Computed values

Formula; Space group; Method; EFG V_zz (Sc) [×10²¹ V/m²]; Electric field gradient asymmetry η at the scandium nucleus; Sc NQCC (absolute value) [MHz]; max. NQR freq. (Sc) [MHz]; EFG V_zz (Ga) [×10²¹ V/m²]; Electric field gradient asymmetry η at the gallium nucleus
Sc2Ni4GaGe3; P-4m2, #115; r²SCAN; 1.95; 0.39; 10.4; 2.19; -4.62; 0.00